Formula & Space group & Functional & Result \\
\hline
InIrSe$_3$ & No. 12 & r²SCAN & rms displacement along one axis at 0 K (In) 0.041 Å; rms displacement along one axis at 0 K (Ir) 0.029 Å; rms displacement along one axis at 0 K (Se) 0.039 Å \\
Ca$_3$Pd$_4$Ge$_4$ & No. 71 & r²SCAN & rms displacement along one axis at 0 K (Ca) 0.055 Å; rms displacement along one axis at 0 K (Pd) 0.041 Å; rms displacement along one axis at 0 K (Ge) 0.043 Å \\
Mg3BeAl8O16 & P63mc & r²SCAN & rms displacement along one axis at 0 K (Mg) 0.047 Å; rms displacement along one axis at 0 K (Be) 0.057 Å; rms displacement along one axis at 0 K (Al) 0.041 Å; rms displacement along one axis at 0 K (O) 0.048 Å \\
ZrPdSi & No. 62 & r²SCAN & rms displacement along one axis at 0 K (Zr) 0.034 Å; rms displacement along one axis at 0 K (Pd) 0.035 Å; rms displacement along one axis at 0 K (Si) 0.046 Å \\
spinel CoRh$_2$S$_4$ & - & r²SCAN & rms displacement along one axis at 0 K (Co) 0.042 Å; rms displacement along one axis at 0 K (Rh) 0.032 Å; rms displacement along one axis at 0 K (S) 0.045 Å \\
iron oxyfluoride & No. 84 & r²SCAN+U & rms displacement along one axis at 0 K (Fe) 0.039 Å; rms displacement along one axis at 0 K (O) 0.055 Å; rms displacement along one axis at 0 K (F) 0.059 Å \\
olivine ferric phosphate & No. 62 & r²SCAN+U & rms displacement along one axis at 0 K (Fe) 0.040 Å; rms displacement along one axis at 0 K (P) 0.040 Å; rms displacement along one axis at 0 K (O) 0.056 Å \\
zinc cyanamide & No. 122 & r²SCAN & rms displacement along one axis at 0 K (Zn) 0.046 Å; rms displacement along one axis at 0 K (C) 0.059 Å; rms displacement along one axis at 0 K (N) 0.064 Å \\